Crystal; Symmetry; System; Theory; Remark; Result
a single Cr adatom at an A step (with a square microfacet) of Au(111); -; -; transition-state theory on r²SCAN+rVV10; this method missed its lab check on barriers; "hopping rate per path for step descent at 25 °C 820000 s⁻¹; hopping rate per path for step descent at 100 °C 1.6e+07 s⁻¹; hopping rate per path for step descent at 250 °C 4.9e+08 s⁻¹; hopping rate per path for step descent at 400 °C 3.2e+09 s⁻¹"
Pd on Mo's site in free-standing monolayer 2H-MoS2; -; -; rev-vdW-DF2; such values missed their lab check; "(0/1−) thermodynamic transition level above the valence band edge 1.34 eV; (0/1−) thermodynamic transition level below the conduction band edge 0.38 eV"
transition state of the gas-phase reaction Si(CH3)2(N(CH3)2)2 + Si(NH2)(OSiH3)3 → Si(CH3)2(NH2)(N(CH3)2) + Si(OSiH3)3(N(CH3)2); -; "singlet path; second reactant: a molecular model of an amino group on oxide; surface modeled: silicon oxynitride"; ωB97X-D3(BJ); -; "silicon–nitrogen distance in the longer forming bond 1.97 Å; silicon–nitrogen Mayer bond order, longer forming bond 0.72"
layer of atomic O on the Si-terminated hexagonal MoSi2(10-11) surface; -; 5.6 O/nm²; r²SCAN+rVV10 on rescaled rev-vdW-DF2 geometries; the same calculation in rev-vdW-DF2 missed its lab check on pure metals; average O adsorption energy referenced to gaseous H₂O less H₂, negative if exothermic -1.31 eV
interstitial O near the interface of HfO2/SiO2 on Si(001) (model 2); -; 3.2 Å into the amorphous HfO2 from interface 3, the second interface of SiO2 with HfO2, bonded to 1 Hf + 1 Si at charge -2; r2SCAN; "one site in one model; shallow levels aren't counted; includes a wider rearrangement of the stack; the defect moves or rebonds away from this site"; single stable charge state over the full range of E_F in the Si gap -2 e
the reaction Si3H8* → SiH3SiH2* + SiH3* on Si-terminated MnP-type RhSi(011) (axes b < a < c) precovered with 4.4 PF3 per nm²; -; 1.58 nm² cell; harmonic transition-state theory on r²SCAN+rVV10//rev-vdW-DF2; "the same calculation in rev-vdW-DF2 missed its lab check on clean surfaces' barriers; an adsorbed state may be short-lived; only an estimate, as no saddle converged"; log10 of the reverse rate constant in s⁻¹ at 300 °C, per site at unit coverages 1.0
Ni(CH3C(O)CHC(CH2)O)(acac) adsorbed on Al-terminated NiAl(100); -; acac: acetylacetonate; rev-vdW-DF2; some starts fell apart, so it may be short-lived; Ni-O bond length of the adsorbed species 1.98 Å
reaction MoO2Cl2* + Si* → MoO2Cl* + SiCl* on Si-terminated Mo3Si(110) precovered with 11.8 O per nm²; -; 1.35 nm² of surface per periodic cell; harmonic transition-state theory on RPBE//rev-vdW-DF2; "the surface itself rearranges; the layer rearranges into a higher form than its reference, and a lower one may exist; it may split as it lands; the layer has a lower arrangement that the search missed; the barrier may be too high, as the path starts above the reactants' lowest state"; "200 °C forward rate constant per site at unit coverages, log10(k/s⁻¹) -30.9; 300 °C forward rate constant per site at unit coverages, log10(k/s⁻¹) -23.2; 400 °C forward rate constant per site at unit coverages, log10(k/s⁻¹) -17.8"
hafnium(IV) carbide (HfC); Fm3̄m; Ir diffusion via vacancies, on the Hf sublattice, in a pair with one Hf vacancy; r2SCAN; "not checked against measurements; activation energies built on it missed their lab check"; "activation energy for migration in three dimensions 5.56 eV; highest transition-state energy among the impurity hops, referenced to the ground-state impurity–vacancy complex 4.71 eV"
Zn on Hf's site near the interface of amorphous HfO2 on amorphous InGa3Zn2O8; -; 5.6 Å into the amorphous HfO2 from interface 2, at a site bonded to 7 O; HSE06; "one site in one model; a metastable level; the glass itself may hold the carrier; includes a wider rearrangement of the stack; involves a charge at which the stack's own anions bond to each other; not converged with the cell's size; this method missed its lab check; includes rebonding"; mass-weighted displacement ΔQ between charge states +1 and 0 19.1 amu^½ Å
gaseous Sb(NHMe)3⁻; -; doublet, anion of: tris(methylamido)antimony; ωB97X-D3(BJ); the ion is at best metastable; "length of the shortest bond between central Sb and ligand N 2.079 Å; maximum Sb–N distance (central atom to ligand) 2.210 Å; smallest ∠(N–Sb–N) 79 degrees; max. bond angle N-Sb-N 144 degrees"
zinc-blende GaAs; F-43m; Se on As's site next to a vacancy of Ga, charge -1, spin 1/2, about Cs symmetry, nucleus: As with 4 Ga at 2.45 to 2.47 Å, 4.15 Å from the atom with the most spin, mean of 2 alike; DD-PBE0 on HSE06 geometries; "probably depends on the cell's size; the isotropic part lacks core polarization"; "isotropic hyperfine coupling to arsenic-75 7.22 MHz; ⁷⁵As anisotropic hyperfine constant b (A∥ = a + 2b) 10.2 MHz"
Ta(110) whose terrace holds 0.8 Br atoms per nm²; -; etch step *TaBr + *Br → TaBr2(g) (the Ta is an adatom, and takes Br from the terrace), simulation cell with a 1.23 nm² cross-section parallel to the surface; RPBE//r²SCAN+rVV10; "not checked against measurements; the open-shell product is less sure"; reaction energy of the product desorption step 4.42 eV
adsorbed TaBr₅ reacting with adsorbed Al to give adsorbed TaBr₄ plus adsorbed AlBr on the Al-terminated (110) surface of Al₃Ta precovered with 17.2 Al per nm²; -; 1.4 nm² of surface per periodic cell; optB88-vdW//rev-vdW-DF2; "the same calculation in rev-vdW-DF2 missed its lab check on clean surfaces' barriers; the saddle has no imaginary mode on a rigid slab"; barrier height from the separately adsorbed reactants 0.37 eV
amorphous In-Ga-Zn oxide (In:Ga:Zn = 1:3:6); -; "O atom (bonded to 1 Ga and 3 Zn; 3.18 Å from the defect) at an O vacancy holding one H (charge -1; as H on metal; the missing O was bonded to 1 Ga and 3 Zn; nearest metals Zn at 1.9 Å, Zn at 2.0 Å, Ga at 2.1 Å, Zn at 2.7 Å and Ga at 2.8 Å)"; LAK on r²SCAN geometries; "such values missed their lab check; a learned potential made the glass; metals trap two of the electrons, and in HSE06 such forms are almost never as stable as charge +1; the sign means little, as η is near 1"; electric quadrupole coupling constant C_Q of the O-17 nucleus 2.41 MHz
Pbca ZrO₂ doped with 3.12% Mg on the cation sublattice, with 1.56% charge-compensating plus 1.56% uncompensated vacancies on the O sublattice; -; zero stress, one Zr₃₁MgO₆₂ special quasirandom structure (SQS); r²SCAN+rVV10; -; cell volume per cation 33.55 Å³
a-SnO₂:H_i; -; 156-atom supercell, sample 1; HSE06 (relaxed in HSE06) + transition-state theory with r²SCAN prefactors; "a learned potential made the glass; the activation energy is too high, to judge by measurements on In-Ga-Zn oxides"; "E_a from an Arrhenius fit of the defect diffusivity over 100–400 °C, charge state +1 1.29 eV; log10 of the diffusion pre-exponential factor D_0 in cm²/s, charge state +1, 100 to 400 °C -1.5"
(101̄0) LaCl₃ surface; -; top La atom (originally bonded to 8 Cl) carrying 1 en (en = ethylenediamine), simulation cell with a 1.96 nm² cross-section parallel to the surface; r²SCAN+rVV10; -; "Bader charge on La 2.14 e; sum of the Bader charges of the ligands 0.15 e; outward displacement of the La atom 0.19 Å; bond length from the La atom to its nearest bonded surface atom 2.95 Å; remaining surface coordination of the La atom, ligands excluded 7"
hydroxylated m-HfO₂(1̄11) with 2.3 terminal and 2.3 bridging OH groups per nm²; -; band of the bend of OH bonded to two Hf (one mode per cell) at the reacting site after the step O-MoF5* + H2O → O-MoF4(OH)* + HF (earlier: MoF6 binds at O-H and loses F as HF), cell covering 1.3 square nanometres; PBEsol; "such values missed their lab check in r2SCAN+rVV10; other bonds also changed, which the equation doesn't show; the product may have lower forms"; harmonic frequency ω 719 cm⁻¹
polar Pca2₁ HfO₂ containing Be on 3.12% of cation sites together with compensating O-site vacancies on 1.56% of O sites; -; (001) film, 0% biaxial strain, Hf₃₁BeO₆₃ SQS cell, homogeneous polarization switching via Pbcm with O crossing the cation planes; r²SCAN+rVV10; "this method missed its lab check; real films switch at far lower fields"; "intrinsic coercive field from max. dE/dP along the path, forward switching 25.8 MV/cm; homogeneous-switching coercive field from the path's steepest slope, backward 17.3 MV/cm"
H2 adsorbed on Ru(10-15) precovered with 2.4 Me-amd per nm²; -; 1.69 nm² cell, Me-amd: N,N'-dimethylacetamidinate; RPBE//rev-vdW-DF2; "the same calculation in rev-vdW-DF2 missed its lab check on clean surfaces; an adsorbed state may be short-lived; it may split as it lands; the clean surface's cell may differ in width"; change in adsorbate binding energy from the clean surface (positive = weakened, negative = strengthened) 0.30 eV
antipolar orthorhombic Pbca ZrO₂ with an aluminum cation fraction of 12.5% and a compensating oxygen-vacancy concentration of 3.12% of O sites; -; polar-phase (001) in-plane lattice, ε_∥ = 0%, this phase in its lowest-energy epitaxial orientation, single quasirandom Zr₂₈Al₄O₆₂ supercell; r²SCAN+rVV10; not checked against measurements; calculated electronic band gap (counting any defect levels) 3.85 eV
a single W adatom on Rh(111) with a quarter monolayer of N; -; -; r²SCAN+rVV10; "this method missed its lab check on metal adatoms; the slab's magnetism may be an artefact; the added element's arrangement is assumed"; adsorption energy relative to the free atom (negative = bound) -8.037 eV
fluorinated α-Al₂O₃(0001) with 10.2 F/nm²; -; "ligand transfer F* + Al(CH3)3 → CH3* + AlF(CH3)2, which hands CH3 to a top Al atom (originally bonded to 2 O and 2 F; already with 1 CH3 in place of as many F), simulation cell with a 1.37 nm² cross-section parallel to the surface"; r²SCAN+rVV10; "the ligand ends on another atom; the starting surface has a lower form"; r(C-Al) in the product, atoms meant to bond 4.84 Å